First-principles data

formula  symmetry  functional  result
tetragonal Ti$_5$NbSn$_2$  No. 139  r²SCAN  J$_s$ 0.19 T; spin polarisation at the Fermi level -30 %
tetragonal Ba$_2$Eu$_3$Cu$_2$Mn$_2$O$_{12}$  No. 139  r²SCAN+U  J$_s$ 0.018 T; spin polarisation at the Fermi level 51 %
orthorhombic Y$_5$HfZn$_6$  No. 71  r²SCAN  J$_s$ 0.031 T; spin polarisation at the Fermi level 10 %
Co19Ge12  P1  r²SCAN  J$_s$ 0.27 T; spin polarisation at the Fermi level -16 %
Sc4CuGa3  Pmm2  r²SCAN  J$_s$ 0.079 T; spin polarisation at the Fermi level 18 %
orthorhombic SrCaAl  No. 63  r²SCAN  J$_s$ 0.041 T; spin polarisation at the Fermi level 2 %
tetragonal Pd$_6$PtZn$_2$  No. 136  r²SCAN  J$_s$ 0.058 T; spin polarisation at the Fermi level -40 %
Y3ZnN  Cmcm  r²SCAN  J$_s$ 0.10 T; spin polarisation at the Fermi level -22 %
hexagonal La$_3$Y$_2$Ge$_3$  No. 193  r²SCAN  J$_s$ 0.13 T; spin polarisation at the Fermi level 16 %
tetragonal SrRh$_2$Cu$_4$  No. 139  r²SCAN  J$_s$ 0.13 T; spin polarisation at the Fermi level 4 %
triclinic Ca$_4$Mn$_3$SbO$_{12}$  No. 2  r²SCAN+U  J$_s$ 0.53 T; spin polarisation at the Fermi level 100 %
MoFeRh2  I4/mmm  r²SCAN  J$_s$ 0.58 T; spin polarisation at the Fermi level -31 %
rhombohedral Li$_2$FePd$_3$O$_8$  No. 166  r²SCAN  J$_s$ 0.30 T; spin polarisation at the Fermi level -99 %
tetragonal BaLaNiO$_4$  No. 107  r²SCAN+U  J$_s$ 0.12 T; spin polarisation at the Fermi level 100 %
tetragonal YFe$_2$GeSi  No. 107  r²SCAN  J$_s$ 0.74 T; spin polarisation at the Fermi level 11 %
monoclinic C$_{12}$H$_{11}$Br$_2$CuN$_3$  No. 4  r²SCAN+rVV10  J$_s$ 0.037 T